Simulation summary

KCaF3 (space group Pnma) by r2SCAN => B0 53 GPa
orthorhombic Mg2 O1 Se1 (space group Pmmn) by an optimally tuned hybrid with spin-orbit coupling => computed VBM–CBM gap 4.5 eV
tetragonal Ga1 K1 Te2(110) surface (space group I4/mcm) by r2SCAN => ionisation energy 3.3 eV
monoclinic Br1 Hf1 I1 N2 Zr1 (space group P21/m) by G0W0 with the Wannier-Mott model (from r²SCAN) => lowest direct excitonic transition energy from G₀W₀ and the Bethe–Salpeter equation 3.05 eV
triclinic Au1 Cl4 H2 K5 O12 Pt2 S4 (space group P1) by r2SCAN => heat of formation -1.5 eV/atom
monoclinic Be1 Li2 Pd2 (space group Pm) by r2SCAN => volume 13 Å³ per atom
PtGeSe (space group P213) by r2SCAN => heat of formation -0.6 eV/atom
rhombohedral Ca1 S2 Sn1 (space group R-3m) by HSE06+D3 => computed Eg^dir 1.73 eV, computed fundamental gap including spin–orbit effects 1.69 eV, mass per unit volume 3.99 g cm⁻³, energy relative to competing phases 101 meV atom⁻¹